Calculated properties

With HSE06 hybrid DFT, we obtain for the Au_Hf defect in baddeleyite-type HfO2 (net spin 0 μB at charge -3 and 1 μB at charge -4) (remark: it has rearranged away from the named sites; one charge is never the lowest (negative U); from an extrapolated curve; such barriers missed their lab check, and real ones can be far lower) a classical electron capture barrier at charge -3 from the configuration coordinate diagram of 0.34 eV and a Marcus barrier for electron capture in charge state -3 of 0.32 eV.
Calculations on the Ti_Si defect in β-Si3N4 (net spin 1 μB at charge -1 and 2 μB at charge -2) with HSE06 hybrid DFT (remark: such barriers missed their lab check, and real ones can be far lower) yield a classical electron capture barrier at charge -1 from the configuration coordinate diagram of 0.04 eV and a Marcus barrier for electron capture in charge state -1 of 0.04 eV.
With HISS, we obtain for the Te_O defect in monoclinic ZrO2 [P2_1/c] (on the O site with 4 Zr neighbours at a mean 2.21 Å, net spin 1 μB at charge +3 and 0 μB at charge +2, in a metastable form at charge +2) (remark: it has rearranged away from the named sites; one charge is never the lowest (negative U); the host also self-traps holes; such barriers missed their lab check, and real ones can be far lower) a classical activation energy for hole capture at charge +2, from the CC diagram of 0.92 eV and a Marcus barrier for hole capture in charge state +2 of 0.50 eV.
With r2SCAN meta-GGA, we obtain for Mg on Si's site in α-quartz SiO2 [P3221] (net spin 1 μB at charge +1 and 0 μB at charge 0) (remark: it has rearranged away from the named sites; the same atoms are lower as another defect; the spin is unsure; from an extrapolated curve; such barriers missed their lab check, and real ones can be far lower) a classical activation energy for hole capture at charge 0, from the CC diagram of 0.03 eV and a Marcus barrier for hole capture in charge state 0 of 0.03 eV.
With HSE06 hybrid DFT, we obtain for the Cd_Ga defect in GaN (net spin 1 μB at charge 0 and 0 μB at charge -1) (remark: from an extrapolated curve; such barriers missed their lab check, and real ones can be far lower) a classical activation energy for hole capture at charge -1, from the CC diagram of 0.02 eV and a Marcus barrier for hole capture in charge state -1 of 0.01 eV.
With DD-r²SCAN, we obtain for the Ga_Si-C_i complex in Si (net spin 0 μB at charge +1 and 1 μB at charge 0, in a metastable form at charge +1) (remark: one charge would lose its carrier to a band; such barriers missed their lab check, and real ones can be far lower) a classical activation energy for hole capture at charge 0, from the CC diagram of 0.13 eV and a Marcus barrier for hole capture in charge state 0 of 0.13 eV.
With r2SCAN meta-GGA, we obtain for the N_i defect in 4H-SiC [P6_3mc] (net spin 1 μB at charge +2 and 0 μB at charge +1) (remark: one charge would lose its carrier to a band; such barriers missed their lab check, and real ones can be far lower) a classical activation energy for hole capture at charge +1, from the CC diagram of 0.20 eV and a Marcus barrier for hole capture in charge state +1 of 0.20 eV.